When TiCoZn₂ in Fm3̄m is calculated with MACE-MPA-0 (machine-learned potential), the elastic modulus C11 is 106.5 GPa, the elastic modulus C12 is 140.7 GPa and the elastic modulus C44 is 105.7 GPa.
When CuBiAsCl in R3m is calculated with MACE-MPA-0+D3(BJ) (machine-learned potential), the elastic modulus C11 is 39.65 GPa, the elastic modulus C12 is 22.40 GPa, the elastic modulus C13 is 7.37 GPa, the elastic modulus C33 is 28.80 GPa and the elastic modulus C44 is -4.53 GPa.